First-principles data

When the Si_Ga–V_Ga center in indium gallium zinc oxide in P2/m, monoclinic (Ga and Zn ordered in rows, charge -1, spin 1/2, about C1 symmetry, nucleus: O with 3 In at 2.09 to 2.11 Å, 3.17 Å from the atom with the most spin) is calculated with DD-PBE0 on HSE06 geometries (remark: this charge is never the stable one), the isotropic hyperfine interaction with the oxygen-17 nucleus is -5.01 MHz, the anisotropic ¹⁷O hyperfine coupling constant b (A∥ = a + 2b) is -4.06 MHz, the nuclear quadrupole coupling constant of ¹⁷O is 3.21 MHz and the net spin within the atom's Voronoi cell is 0.022 electrons. We ran r2SCAN on HSE06 geometries on the C_Si–O_i center in alpha-quartz silicon(IV) oxide (charge +1, spin 1/2, about C1 symmetry, nucleus: Si with 4 O at 1.61 to 1.62 Å, 3.75 Å from the atom with the most spin) (remark: the isotropic part lacks core polarization) and found that its ²⁹Si isotropic hyperfine coupling constant is -0.60 MHz and its ²⁹Si dipolar hyperfine coupling T (A∥ = a_iso + 2T) is -0.29 MHz. We ran TASK on extra H atom at an interstitial site near the amorphous ZrO2/amorphous Al2O3 interface (depth of 5.8 Å in amorphous ZrO2 from interface 2, 1 O neighbor(s) in charge state +1, 2 Zr neighbor(s) in charge state -1) (remark: one site in one model; the same calculation in HSE06 missed its lab check) and found that its thermodynamic charge-state transition energy (+1/-1) measured from the valence band top of amorphous ZrO2 is 3.25 eV. When an O atom (neighbours Zn at 1.87 Å (which has 4 O), Zn at 1.92 Å (4 O), In at 2.12 Å (5 O); 3.22 Å from the defect) at an O vacancy (charge +2; the missing O was bonded to 1 In, 1 Ga and 2 Zn; nearest metals Zn at 2.4 Å, Zn at 2.4 Å, Ga at 2.6 Å, Zn at 3.3 Å and Ga at 3.4 Å) in amorphous 1:1:2 indium-gallium-zinc oxide is calculated with HSE06 on r2SCAN geometries (remark: such values missed their lab check; a learned potential made the glass; includes a lasting rearrangement of the glass), the ¹⁷O quadrupolar coupling constant C_Q is -2.58 MHz and the quadrupolar asymmetry parameter η_Q is 0.70.